DFT results

Formula, Symmetry, Theory, Formation energy from the elements [eV per atom], lab value
Cd2ZnS3, "Cmc2_1, orthorhombic", r²SCAN+rVV10, -0.84, -
LiBC, P63/mmc, r²SCAN+rVV10, -0.45, -
AuSe (gold monoselenide), "C2/m, monoclinic", r²SCAN+D4, -0.11, "formation enthalpy = -1.9 kcal/mol (α, 298 K)"
LuHfCu4, P4/mmm, r2SCAN meta-GGA, -0.17, -
CaBe2As2, "P-3m1, trigonal", r²SCAN+rVV10, -0.77, -
Cs2Mg2Mo3O12, P213, r2SCAN meta-GGA, -2.45, -
Ca2P2Se6, "P2_1/c, monoclinic", r2SCAN meta-GGA, -1.06, -
Gd2Cu3, I4/mmm, r2SCAN meta-GGA, -0.10, -